Calculated properties

Au1 Li2 Sn1 [F-43m, #216], (1 1 1)-oriented surface
functional: r²SCAN
E_surf: 0.61 J m⁻²

B2 Ni1 W2 [Immm, #71], (0 1 0)-oriented surface, spin polarisation off
functional: r²SCAN
E_surf: 3.28 J m⁻²

L21 CuAuZn2, (1 1 0)-oriented surface
functional: PBE
E_surf: 0.90 J m⁻²

Ba1 Rb2 Te2 [P-3m1, #164], (01-11)-oriented surface
functional: r2SCAN+rVV10
E_surf: 0.25 J m⁻²

Ag1 As1 Ba1 [P63/mmc, #194], (10-12)-oriented surface
functional: PBE
E_surf: 0.53 J m⁻²

Be4 N12 P6 S1 [I-43m, #217], (1 1 1)-oriented surface
functional: r²SCAN
remark: may be polar
E_surf: 2.19 J m⁻²

BaNi2Ge2 [I4/mmm], (103) surface, no spin
functional: r²SCAN
E_surf: 0.75 J m⁻²

Cl16 F16 K7 Li1 Sc8 [C2, #5], (1 1 -1)-oriented surface
functional: r²SCAN
E_surf: 0.40 J m⁻²